Calculated properties

Calculations on orthorhombic CrOBr$_2$ (space group Immm) with r2SCAN+U+rVV10 yield a formation energy per atom of -1.11 eV/atom.
Calculations on monoclinic Cs$_2$Ag$_2$NpSe$_4$ (space group C2/m) with r2SCAN+rVV10 yield a formation energy per atom of -1.20 eV/atom.
Calculations on monoclinic CrNi$_2$Pd$_6$ (space group C2/m) with r2SCAN yield a formation energy per atom of -0.03 eV/atom.
With r2SCAN+rVV10, we obtain for C14H10F3NO (space group P-1) a formation energy per atom of -0.34 eV/atom.
Calculations on monoclinic YMg$_{11}$Cu (space group C2/m) with r2SCAN yield a formation energy per atom of -0.04 eV/atom.
With r2SCAN, we obtain for hexagonal CuZn$_7$ (space group P$\bar{6}$m2) a formation energy per atom of -0.04 eV/atom.
Calculations on orthorhombic Ba$_3$Al$_2$Sn$_3$ (space group Cmcm) with r2SCAN yield a formation energy per atom of -0.61 eV/atom.
With r2SCAN+U, we obtain for Mg3Mn5O4(BO3)4 (space group P1) a formation energy per atom of -2.54 eV/atom.
Calculations on Ti6PtC4 (space group Cmcm) with r2SCAN yield a formation energy per atom of -0.97 eV/atom.
Calculations on orthorhombic Mg$_2$NiPdAs$_2$ (space group Ibam) with r2SCAN yield a formation energy per atom of -0.55 eV/atom.
With r2SCAN+rVV10, we obtain for triclinic RbSnSeS$_2$ (space group P$\bar{1}$) a formation energy per atom of -0.82 eV/atom.
With r2SCAN+rVV10, we obtain for rhombohedral NaIn$_2$NpBr$_6$ (space group R3) a formation energy per atom of -1.38 eV/atom.